O<sub>6</sub>RuSrTe in P312, No. 149; r2SCAN meta-GGA; largest spin moment on one atom: 1.300 μB
AlCrGaInO<sub>6</sub> in R3, No. 146; r2SCAN meta-GGA; volume: 10.0 Å³/atom
Cu<sub>3</sub>Ni<sub>3</sub>Ti<sub>2</sub> (10-10) surface in R32, No. 155, 3.9 Å thin film; DFT-LDA (remark: doubtful: it includes the strain energy of another functional's geometry); surface energy: 2.61 J/m2
HfS<sub>3</sub> in P2<sub>1</sub>/m, No. 11, substitutional Sc on the Hf site (Sc<sub>Hf</sub>), substituted fraction x = 1/8; r2SCAN+D3(BJ); lattice constant a: 5.113 Å; lattice constant b: 3.574 Å; lattice constant c: 9.019 Å; mean distance from the doped site to its 8 nearest neighbours: 2.653 Å; change in volume per atom: 0.303 %
LaPd<sub>6</sub>Te<sub>2</sub> in Cm, No. 8, neutral Pd vacancy (V<sub>Pd</sub>) (next to 4 La and 8 Pd), periodic cell with 36 atoms; r2SCAN meta-GGA; mean outward shift of the defect site's first shell of neighbours: -0.008 Å; largest shift of a host atom: 0.090 Å
Na<sub>3</sub>S<sub>4</sub>Ta in I-42m, No. 121, substitutional Ru on the Ta site (Ru<sub>Ta</sub>), substituted fraction x = 1/5; DFT (PBEsol); theoretical gap between filled and empty levels: 0.000 eV
Mg<sub>3</sub>N<sub>8</sub>Si<sub>3</sub>Y<sub>2</sub> in Pm, No. 6, neutral Si vacancy (V<sub>Si</sub>) (site 2 of 2), pure-element reservoirs, 32-atom supercell; DFT (PBEsol) (remark: doubtful); formation energy: 11.06 eV
As<sub>4</sub>Ga<sub>3</sub>In<sub>2</sub>Sb in F222, No. 22, substitutional Hg on the In site (Hg<sub>In</sub>), substituted fraction x = 1/6; HSE06 hybrid DFT; theoretical gap between filled and empty levels: 0.000 eV
Cl<sub>2</sub>I<sub>2</sub>MgRb<sub>2</sub> in I4/mmm, No. 139; SevenNet-l3i5+D3(BJ) (machine-learned potential); elastic constant C44: 4.89 GPa; Poisson's ratio (Hill average): 0.310; longitudinal speed of sound in a polycrystal: 2.986 km/s; transverse speed of sound in a polycrystal: 1.567 km/s; elastic Debye temperature: 162.3 K
CaO<sub>3</sub>Sr<sub>2</sub> (10-10) surface in P-3m1, No. 164, 12.3 Å thin film; HSE06 hybrid DFT; ionization potential: 3.74 eV
AlLi<sub>2</sub>Pt (110) surface in F-43m, No. 216, 8.5 Å thin film; r2SCAN meta-GGA; density of states within about 0.2 eV of the Fermi level: 0.333 states/eV per atom
Al<sub>3</sub>Co<sub>2</sub>Hf<sub>3</sub>Rh, slab model of the (10-10) surface, film thickness ~12 Å, plane indexed on the ordered lattice, Nb replacing the outermost Hf atoms; HSE06 hybrid DFT; theoretical band gap: 0.00 eV